DFT results

4H-SiC (P63mc), B on C's site next to a vacancy of C, 4H polytype, charge 0, spin 1/2, on the quasi-cubic site of C and the quasi-cubic site of C, about C1 symmetry, nucleus: Si with 3 C at 1.87 to 1.92 Å, 3.21 Å from the atom with the most spin by DD-PBE0 on HSE06 geometries (remark: the isotropic part lacks core polarization) => ²⁹Si isotropic hyperfine coupling constant -172 MHz, ²⁹Si anisotropic hyperfine parameter b (with A∥ = a + 2b) -19.4 MHz
reaction IrO(chd)* → Ir(chd)* + O* on Ir(211), chd: 1,3-cyclohexadiene by r2SCAN+rVV10//rev-vdW-DF2 (remark: this method puts whole depositions too far uphill) => reaction energy E_rxn, non-interacting separate adsorbates -1.02 eV
wurtzite ZnO containing 25 at.% calcium relative to total cations, (0001) growth plane, 0% biaxial strain, disorder represented by a single quasi-random Zn36Ca12O48 supercell by DFT (r2SCAN) (remark: not checked against measurements) => thickness-mode electromechanical coupling coefficient kt² 19.7 %
reaction of HCl with the zirconium silicate model compound Zr(OH)3-OSi(OH)3 to break the Zr–O bond under aqueous conditions, extra explicit H2O: 3, etchant: 1 mol/L, preassociated, pathway: metal binds incoming ligand first by PBE0-D3(BJ)/SMD//B3LYP-D4 (remark: this method missed its lab check; the vibrations don't confirm a saddle; the metal has fewer neighbors than in many solids, so may react far more easily than its film; the metal may hold too few waters; ωB97M-V's barriers on metals are below measured ones; forms with a further bridge, which can be much lower, were left out) => Gibbs free energy of activation ΔG‡ at 25 °C for the greatest climb from the reactants or any previously reached minimum 60.2 kJ mol⁻¹, log10 of the per-bond transition state theory rate in s⁻¹ at 25 °C with 1 M preformed etchant complex 2.2
Mn 2-mer on monolayer hexagonal BN, no reaction with the surface by HSE06+D3(BJ)//r2SCAN+rVV10 (remark: the same calculation in r2SCAN+rVV10 missed its lab check; the program warned about an electronic state) => energy of the heaped or upright form less the flat-lying form 1.22 eV
fcc Cu(100) with 7.8 nm⁻² of O, randomly deposited and then annealed, ensemble average over 2 supercells, each 102 Å² in surface area by DFT (r2SCAN) => mean Cu-O bond length between added atoms and substrate 1.92 Å
Ni on Nb's site in amorphous Ni60Nb40, mean over sites by DFT (r2SCAN) (remark: not checked against measurements; a learned potential made the glass; only 2 sites gave a value) => substitutional formation energy referenced to bulk Ni and bulk Nb 0.50 eV
gas-phase reaction ZrCl3(NMe2) → ZrCl3 + NMe2 by PBE0-D3(BJ) => R(Zr-N_LG) in the reactant, LG = leaving group 1.973 Å, overall Wiberg-Mayer bond order between the leaving ligand and the rest of the complex 1.14, relaxed bond force constant k_relaxed for the bond that dissociates 357 N/m, QTAIM charge of the leaving ligand in the reactant -0.44 e, electronic dissociation energy to unrelaxed fragments 399 kJ mol⁻¹